{"compound": "the gas-phase reaction Ru(CO)4(NH3) → Ru(CO)3(NH3) + CO", "method": "a collision-limit estimate on CCSD(T)//PBE0-D3(BJ)", "remark": "not checked against measurements", "log10 of an upper bound on the high-pressure rate constant in s⁻¹ (200 °C)": 7.2, "log10 of an upper bound on the high-pressure rate constant in s⁻¹ (300 °C)": 9.1, "log10 of an upper bound on the high-pressure rate constant in s⁻¹ (400 °C)": 10.5}
{"compound": "the gas-phase reaction AlCl2(OiPr) → AlCl2 + OiPr", "method": "a collision-limit estimate on r²SCAN-D4//PBE0-D3(BJ)", "remark": "not checked against measurements", "log10 of an upper bound on the high-pressure rate constant in s⁻¹ (200 °C)": -30.0, "log10 of an upper bound on the high-pressure rate constant in s⁻¹ (300 °C)": -21.3, "log10 of an upper bound on the high-pressure rate constant in s⁻¹ (400 °C)": -15.2}